DFT results

| formula | space group | functional | result |
|---|---|---|---|
| Tl2MgSiTe4 | I-42m | Boltzmann equation in r2SCAN | mean relative phonon linewidth at 300 K (BTE, r2SCAN) 17.94 % |
| Al2WO6 | P-31m | G0W0 with spin-orbit coupling | calculated bandgap energy 4.06 eV |